Calculated properties

* trigonal Ta$_{2}$C(01-11)/cubic ZnS(110): r²SCAN+rVV10 (remark: this method failed a lab check: work of separation) separation work 1.69 J/m2
* cubic Na$_{2}$Se(111)/tetragonal BaTiO$_{3}$(100), coincidence cell 2: r²SCAN+rVV10 separation work 1.00 J/m2, minimum atom–atom distance between film and substrate 2.33 Å, interface dipole potential -1.19 eV
* P-1 Ca2V2O7(001) on I4/mmm Na2HgO2(110): r²SCAN+rVV10 separation work 0.767 J/m2, minimum atom–atom distance between film and substrate 2.15 Å, interface dipole potential 1.04 eV
* cubic CaO(100)/tetragonal MgF$_{2}$(100): r²SCAN+rVV10 separation work 0.366 J/m2, minimum atom–atom distance between film and substrate 2.05 Å, interface dipole potential -1.34 eV
* A15 Nb$_{3}$Te(110)/rutile-type RuO$_{2}$(100): r²SCAN+rVV10 separation work 6.56 J/m2, minimum atom–atom distance between film and substrate 1.95 Å, work function of Nb$_{3}$Te minus that of RuO$_{2}$ -2.24 eV
* monoclinic BaBiO$_{3}$(111)/rhombohedral perovskite CsGeI$_{3}$(11-20): r²SCAN+rVV10 separation work 0.724 J/m2, minimum atom–atom distance between film and substrate 1.81 Å, interface dipole potential -1.28 eV
* P212121 BaGeO3(001) on I4/mmm Bi2O2Te(112): r²SCAN+rVV10 separation work 0.701 J/m2, minimum atom–atom distance between film and substrate 2.34 Å, interface dipole potential -1.44 eV
* cubic K$_{2}$O(111)/cubic GaAs(111)B, coincidence cell 2: r²SCAN+rVV10 separation work 1.36 J/m2, minimum atom–atom distance between film and substrate 1.78 Å, interface dipole potential -2.98 eV
* P63/mmc Zn(0001) on I4/mcm Ta5Ge3(110): r²SCAN+rVV10 separation work 3.10 J/m2, minimum atom–atom distance between film and substrate 2.54 Å, work function of Zn minus that of Ta$_{5}$Ge$_{3}$ 0.0946 eV
* face-centered cubic Pd(111)/413 MAX phase AlTi$_{4}$N$_{3}$(0001): r²SCAN+rVV10 separation work 5.63 J/m2, minimum atom–atom distance between film and substrate 2.40 Å, work function of Pd minus that of AlTi$_{4}$N$_{3}$ 0.529 eV
* hexagonal Nb$_{2}$AlC(0001)/413 MAX phase AlTi$_{4}$N$_{3}$(0001): r²SCAN+rVV10 separation work 5.89 J/m2, minimum atom–atom distance between film and substrate 2.98 Å, work function of Nb$_{2}$AlC minus that of AlTi$_{4}$N$_{3}$ 0.0804 eV
* trigonal CaZn$_{2}$P$_{2}$(0001)/cubic AlP(111)B, coincidence cell 2: r²SCAN+rVV10 separation work 1.35 J/m2, minimum atom–atom distance between film and substrate 2.24 Å, interface dipole potential 0.648 eV
* P63/mmc Nb2GaC(0001) on Fm-3m TaC(100), fit 2: r²SCAN+rVV10 separation work 3.89 J/m2, minimum atom–atom distance between film and substrate 2.22 Å, work function of Nb$_{2}$GaC minus that of TaC 1.10 eV
* tetragonal Si$_{3}$Ge(210) [diamond structure (310)]/cubic RbH(100): r²SCAN+rVV10 separation work 0.803 J/m2, minimum atom–atom distance between film and substrate 1.51 Å, interface dipole potential 2.39 eV
* rhombohedral YOF(0001)/rhombohedral CaUO$_{4}$(01-12): r²SCAN+rVV10 separation work 1.31 J/m2, minimum atom–atom distance between film and substrate 2.29 Å, interface dipole potential 0.377 eV
* cubic BaS(100)/monoclinic TaON(100), coincidence cell 2: r²SCAN+rVV10 separation work 0.576 J/m2, minimum atom–atom distance between film and substrate 2.62 Å, interface dipole potential -1.62 eV